{"compound": "dissociative electron attachment to gas-phase LaOCl yielding LaCl⁻ + O", "method": "CCSD(T)//ωB97X-D3(BJ)", "remark": "not checked against measurements", "0 K thermochemical threshold energy [eV]": 6.63}
{"compound": "a-InGaZnO4 (cooling rate 270 K/ps)", "system": "H atom (of a hydroxyl; nearest O at 0.973 and 2.20 Å; its O has In at 2.12 Å (which has 5 O), Zn at 2.17 Å (5 O), In at 2.37 Å (6 O)) at interstitial H (charge +1; as a hydroxyl; nearest metals Ga at 2.6 Å, Zn at 2.7 Å, In at 2.7 Å, In at 3.0 Å and In at 3.0 Å)", "method": "LAK on r2SCAN geometries", "remark": "such values missed their lab check, which had only other elements; a learned potential made the glass; includes a lasting rearrangement of the glass", "²H quadrupole coupling constant C_Q [MHz]": 0.273, "EFG tensor asymmetry": 0.01}